First-principles data

tetragonal MoO₃ in P4/nmm; DFT-r2SCAN; elastic constant C44 42.49 GPa; ν_H 0.221; speed of sound (longitudinal, polycrystalline) 6.955 km s⁻¹; transverse elastic wave velocity in the polycrystal 4.165 km s⁻¹; Debye temperature from elastic constants 566.4 K; vs lab value: MoO3 (Pnma): Debye temperature 340 K (calorimetric, specific heat)
Ga2NP in P3m1; DFT-r2SCAN (remark: doubtful: it includes the strain energy of another functional's geometry); E_form -0.3 eV per atom
ilmenite CdO₃Sn, (11-20) surface, 8.2 Å thick film; DFT-PBE; IP 6.8 eV
orthorhombic GeSc₂SeTe₃ in Imm2, (010) surface, 8.6 Å thick film; rVV10; calculated electronic band gap 0.2 eV
orthorhombic Ge₃Si₂Sn in Imm2; DFT-PBE; calculated electronic band gap 0.2 eV
orthorhombic CGeSi₂ in Pmn2₁; PBE+D3(BJ); calculated electronic band gap 0.0 eV
tetragonal MgO₅SiZn₂ in P4/nmm; rigid-ion Morse (force field) (remark: doubtful: the cell and its end members may not have kept one structure); ΔE_mix vs. P4/nmm Zn₃SiO₅ and P4/nmm Mg₃SiO₅ 14.33 meV atom⁻¹
monoclinic ordered Cs₀.₅Rb₀.₅H₂PO₄ in Pm; DFT-PBE (remark: doubtful); hole eff. mass (directional harmonic avg.) 5.119 m_0
orthorhombic ordered Sn₀.₇₅Ge₀.₂₅O₂ in Immm, substitutional F impurity at the O site (F_O) (site 3 of 3), site fraction 1/16; DFT-PBEsol; unit-cell parameter a 6.314 Å; b-axis length 6.755 Å; c 6.651 Å; mean distance between the dopant and its 3 nearest neighbours 2.189 Å; lattice volume change on a per-atom basis 3.169 %
TaN in P-3m1, under -1.5% of biaxial strain in the (0001) plane; DFT-r2SCAN; DOS within ~0.4 eV of E_F 0.216 states/eV per atom
monoclinic CoPdSi₂ in P2₁, (100) surface, 13.8 Å thick film; DFT-PBE; DOS within ~0.2 eV of E_F 0.478 states/eV per atom
orthorhombic CoNi₃Si₈ in Pmmm, substitutional As impurity at the Si site (As_Si) (next to 4 Ni), site fraction 1/16; DFT-PBE (remark: doubtful: it includes the strain energy of another functional's geometry); energy of substitution 0.9 eV